Computed values

1. a Si dangling bond (backed by two Si and one O) with P in place of the Si near the interface of La-doped HfO2/SiO2 on Si(001), 0.4 Å into the Si from interface 4, the lower (001) face of Si against SiO2: DFT-HSE06 (remark: one site in one model; shallow levels aren't counted) stable charge across the gap of Si 0.00 e
2. interstitial O near the interface of SiO2 on Si(001) under 1.5% biaxial compression, 0.1 Å into the Si from interface 1, bonded to 2 Si at charge 0, bonded to 2 Si at charge -2: DFT-r2SCAN (remark: one site in one model; shallow levels aren't counted) stable charge across the gap of Si 0.00 e
3. missing O atom near the interface of a Si4O5N2 film on Si(001), 1.3 Å into the amorphous Si4O5N2 from interface 2, at a site bonded to 2 Si: HISS (remark: one site in one model; shallow levels aren't counted) stable charge across the gap of Si 0.00 e
4. a Si dangling bond (backed by two Si and one O) with added F near the interface of HfO2 on Si(001), 0.6 Å into the Si from interface 2, the lower (001) face of Si against HfO2: HISS (remark: one site in one model; shallow levels aren't counted; a lower structure may be missing) stable charge across the gap of Si 0.00 e